First-principles data

PBEsol+DMFT run on τ-MnAl (space group P4/mmm), Sb substituting for Mn, 1 in 16 finished: max. long-lived d moment (PM state) = 2.884 Bohr magnetons, maximum instantaneous local moment of a d shell = 3.188 Bohr magnetons
GGA-PBEsol run on orthorhombic UCo2Si2 (space group No. 69) finished: electronic DOS in a window of about ±0.4 eV centered on the Fermi energy = 1.661 states/eV per atom, maximum spin magnetic moment on a single atom = 1.296 Bohr magnetons
r2SCAN meta-GGA run on Sc4GaAl2N7 (space group Cm), neutral Sc vacancy (site 1 of 4), 28-atom cell (remark: doubtful: the moment doesn't fit the electron count, so bands are partly filled on this k-mesh) finished: net spin magnetic moment per cell = 2.381 Bohr magnetons, maximum spin magnetic moment on a single atom = 0.403 Bohr magnetons
r2SCAN+SOC run on cubic CaPtPdIn (space group No. 216), (110) facet, 9.4 Å film finished: calculated band gap E_g = 0.00 eV
HISS run on rhombohedral CsPbAs (space group No. 160), (010) facet, 19.6 Å film finished: calculated lowest direct bandgap = 1.016 eV
PBEsol0+SOC run on stannite Cu2HgGeS4 (space group No. 121), B-on-Cu substitution, 1 in 8 finished: calculated largest gap near E_F = 1.769 eV, calculated gap between the highest occupied and lowest unoccupied levels = 1.769 eV [experiment: undoped Cu2HgGeS4 (high-temperature orthorhombic, Pmn21): band gap 1.6 eV]
GGA-PBEsol run on monoclinic Cu2HgGeS3Se (space group No. 8), I-on-Se substitution, 1 in 4 finished: calculated gap between the highest occupied and lowest unoccupied levels = 0.000 eV
GGA-PBEsol run on tetragonal Mn2Fe3Pt2Ni3 (space group No. 99), (110) facet, 5.5 Å film (remark: not the ground state) finished: work function = 4.82 eV
r2SCAN meta-GGA run on CaPb2Te3 (space group P-3m1), (10-10) surface, 11.8 Å film finished: CBM depth below vacuum = 3.92 eV
r2SCAN meta-GGA run on scheelite SrWO4 (space group I41/a), (101) surface, 9.8 Å film finished: surface energy per unit area = 0.66 J/m2
BEEF-vdW run on HfCoAs (space group Pnma), neutral Co vacancy, 24-atom cell, from the pure elements (remark: doubtful: it includes the strain energy of another functional's geometry) finished: E_f = 0.83 eV
GGA-PBEsol run on Nb2Au, (100)-oriented slab, about 8 Å thick, with Zr for the outermost Nb finished: average nearest-neighbor distance = 2.796 Å, distance between the outermost atomic planes = 6.767 Å, substituent–host NN distance in the slab = 2.801 Å
HSE06 hybrid DFT run on monoclinic SnPO3F (space group No. 14), freestanding sheet, 2 layers finished: IP = 7.14 eV
HSE06 hybrid DFT run on orthorhombic Fe3Co4NiB4 (space group No. 35), Zn-on-Fe substitution (next to 4 B, 8 Co, 1 Fe and 2 Ni), 1 in 9 finished: electronic DOS in a window of about ±0.4 eV centered on the Fermi energy = 0.228 states/eV per atom, spin polarisation near the Fermi level = -2.89 %, net spin magnetic moment per cell = 38.81 Bohr magnetons, maximum spin magnetic moment on a single atom = 2.940 Bohr magnetons
MACE-MPA-0+D3(BJ) (machine-learned potential) run on tetragonal RbKZrCl6 (space group No. 82) finished: B_0 = 14 GPa
r2SCAN+rVV10 run on Pb2FeTaO6 (space group I4/m) (remark: not the ground state; doubtful: it includes the strain energy of another functional's geometry) finished: ΔH_f = -2.07 eV per atom